Calculated properties

At the r²SCAN+rVV10 level, cubic GaV₄Te₄Se₄ (F4̄3m, #216) shows a net magnetic moment μ of 0.4 μB/atom.
At the r²SCAN level, cubic Ag₃Ga₃Te₂O₁₂ (Ia3̄d, #230) shows a net magnetic moment μ of 0.0 μB/atom.
According to r²SCAN+rVV10, BaScON (Pmmn) has a net magnetic moment μ of 0.0 μB/atom.
At the HSE06 level, rhombohedral Ge₁₁Si₆ (R3̄m, #166) shows a net magnetic moment μ of 0.0 μB/atom.
At the r²SCANh level, triclinic W₄PoTe₁₁O₄₈ (P1̄, #2) shows a net magnetic moment μ of 0.0 μB/atom.
According to HSE06+D3, tetragonal Cd₂GeS₄ (I4̄, #82) has a net magnetic moment μ of 0.0 μB/atom.
At the r²SCAN level, Al8Si (I4/mmm) shows a net magnetic moment μ of 0.0 μB/atom.
At the r²SCAN level, cubic WRu₁₅Si₁₆ (tungsten ruthenium silicide) (Fm3̄m, #225) shows a net magnetic moment μ of 0.0 μB/atom.
According to r²SCAN, orthorhombic Th₃MnSi₅ (thorium manganese silicide) (Imma, #74) has a net magnetic moment μ of 0.0 μB/atom.
At the r²SCANh level, CaLu2O4 (Fd-3m) shows a net magnetic moment μ of 0.0 μB/atom.
At the PBEsol level, CsPt50 (I4/m) shows a net magnetic moment μ of 0.0 μB/atom.
At the r²SCAN level, RbNaO (P4/nmm) shows a net magnetic moment μ of 0.0 μB/atom.